B₃CsO₅ (P2₁2₁2₁) was studied in r2SCAN, where its principal component of the electric field gradient at the cesium site equals 6.50 ×10²¹ V/m², its Cs quadrupolar asymmetry parameter η_Q equals 0.46, its magnitude of C_Q(Cs) equals 0.539 MHz and its frequency of the uppermost Cs NQR line equals 0.113 MHz.
Within r2SCAN+rVV10, Sr5PbBr12 (C2/m) is found to have a principal component of the electric field gradient at the lead site of 8.42 ×10²¹ V/m² and a Pb quadrupolar asymmetry parameter η_Q of 0.00.
C10H16ClN (P21) was studied in r2SCAN+rVV10, where its principal component of the electric field gradient at the nitrogen site equals 2.83 ×10²¹ V/m², its N quadrupolar asymmetry parameter η_Q equals 0.87, its magnitude of C_Q(N) equals 1.40 MHz, its frequency of the uppermost N NQR line equals 1.35 MHz, its principal component of the electric field gradient at the chlorine site equals -2.43 ×10²¹ V/m² and its Cl quadrupolar asymmetry parameter η_Q equals 0.35.
Rb2Ta(IO3)6 (R-3) was studied in r2SCAN, where its principal component of the electric field gradient at the rubidium site equals 3.85 ×10²¹ V/m², its Rb quadrupolar asymmetry parameter η_Q equals 0.00, its magnitude of C_Q(Rb) equals 12.4 MHz, its frequency of the uppermost Rb NQR line equals 6.21 MHz, its principal component of the electric field gradient at the tantalum site equals 5.25 ×10²¹ V/m² and its Ta quadrupolar asymmetry parameter η_Q equals 0.00.
Within r2SCAN+U, CsNa2Fe3(P2O7)2Cl (C2/c) is found to have a principal component of the electric field gradient at the cesium site of 8.97 ×10²¹ V/m², a Cs quadrupolar asymmetry parameter η_Q of 0.33, a magnitude of C_Q(Cs) of 0.744 MHz, a frequency of the uppermost Cs NQR line of 0.158 MHz, a principal component of the electric field gradient at the sodium site of -0.82 ×10²¹ V/m² and a Na quadrupolar asymmetry parameter η_Q of 0.38.
AgGaSn (P4/nmm) was studied in r2SCAN, where its principal component of the electric field gradient at the tin site equals -5.27 ×10²¹ V/m² and its Sn quadrupolar asymmetry parameter η_Q equals 0.00.
Within r2SCAN+rVV10, C16H17NO4 (P21) is found to have a principal component of the electric field gradient at the nitrogen site of 2.59 ×10²¹ V/m², a N quadrupolar asymmetry parameter η_Q of 0.33, a magnitude of C_Q(N) of 1.28 MHz and a frequency of the uppermost N NQR line of 1.07 MHz.
Al₃Mg₄ (P6/mmm) was studied in r2SCAN, where its principal component of the electric field gradient at the aluminum site equals 1.31 ×10²¹ V/m², its Al quadrupolar asymmetry parameter η_Q equals 0.37, its magnitude of C_Q(Al) equals 4.63 MHz and its frequency of the uppermost Al NQR line equals 1.36 MHz.